1. monoclinic K$_3$La$_2$TbS$_6$ (C2/m, monoclinic): DFT (PBEsol) ΔH$_f$ -1.9 eV atom⁻¹
2. Co2NiSi3P6 (C2), -1.2% biaxial strain in the (010) plane: PBEsol+DMFT largest persistent d-electron local moment in the paramagnet 0.262 Bohr magnetons, largest equal-time local magnetic moment of any d shell 1.413 Bohr magnetons, quasiparticle mass renormalisation 1.332
3. Ba2Sc2P2N (I4/mmm): hybrid DFT (HSE06) density of states N(E) averaged over approximately E$_F$ ± 0.2 eV 0.386 states/eV per atom
4. Zr2PtCuAl4 (Amm2): hybrid DFT (HSE06) calculated band gap 0.0 eV
5. trigonal Pt$_2$NiSi$_6$ (P-3m1, trigonal): mBEEF density of states N(E) averaged over approximately E$_F$ ± 0.2 eV 0.271 states/eV per atom
6. monoclinic CsKScBiSe$_4$ (P2/m, monoclinic): DFT (r2SCAN) reciprocal of the direction-averaged inverse hole effective mass 0.774 mₑ
7. orthorhombic LaZnGaAl$_2$ (Imm2, orthorhombic): MS2 (remark: doubtful: it includes the strain energy of another functional's geometry) ΔH$_f$ -0.5 eV atom⁻¹
8. trigonal Ga$_6$Se$_5$S (P3m1, trigonal), +0.8% [1-100] uniaxial strain: PET-OMAD-S+D3(BJ) (machine-learned potential) (remark: without LO-TO splitting) highest Γ-point phonon frequency 326 cm^-1